DFT results

[ωB97M-V//ωB97X-D3(BJ)] gas-phase dissociation MePO3H2⁺ → CH3PO2OH + H⁺, parent molecule: methylphosphonic acid (remark: not checked against measurements): dissociation energy at 0 K = 8.18 eV
[HSE06 ΔSCF on r2SCAN+rVV10 geometries] AlN (101̄0) face with all top aluminum sites singly occupied by OH and all top nitrogen sites singly occupied by hydrogen, Cl atom (no bond to the surface; accepting an H bond from N, accepting 2 H bonds from O) of reacted HCl (split into Cl (with no bond to the surface) and H (on O)), surface coverage 1.08 nm⁻² (remark: not checked against measurements; the surface is metastable, as it has a lower form; other products may be lower): Cl 2p3/2 XPS chemical shift referenced to the Cl atom bonded to H in the free HCl molecule = -4.82 eV
[scalar-relativistic r2SCAN] isolated neutral Cr–Cu diatomic system, lowest-energy electronic state found: HOMO eigenvalue at an interatomic distance of 0.25 Å = -4.71 eV, HOMO eigenvalue at an interatomic distance of 0.3 Å = -6.02 eV, HOMO eigenvalue at an interatomic distance of 0.35 Å = -5.41 eV, HOMO eigenvalue at an interatomic distance of 0.4 Å = -6.18 eV, HOMO eigenvalue at an interatomic distance of 0.45 Å = -5.28 eV, HOMO eigenvalue at an interatomic distance of 0.5 Å = -4.20 eV
[HSE06 ΔSCF on r2SCAN+rVV10 geometries] bare α-Al2O3(0001), surface O atom (bonded to 3 Al, and to Si of the adsorbate; 0.1 Å below the adsorbate-free surface's top heavy atom; one of 2 alike) beside reacted trisilylamine (split into H8NSi3 (on Al and O) and H (on Al)), coverage 0.73 per nm² (remark: its lab check passed, but had no case like this; other products may be lower): O 1s XPS binding energy referred to the vacuum level of the surface before adsorption and calibrated to a single measured peak = 536.30 eV, O 1s binding energy shift relative to the substrate peak = 1.06 eV